Simulation summary

- In<sub>3</sub>Se<sub>2</sub>S, free-standing 2D crystal, ε<sub>biax</sub> = +0.5% in plane: DFT (PBEsol) E(ε) − E(0) 0.249 meV atom⁻¹, mean in-plane stress (σ<sub>xx</sub> + σ<sub>yy</sub>)/2 (negative in compression) 0.359 N/m
- TiPtSi (F-43m), +0.5% axial strain in the [001] direction: CHGNet 0.3.0 (machine-learned potential) volume per atom 17 Å³/atom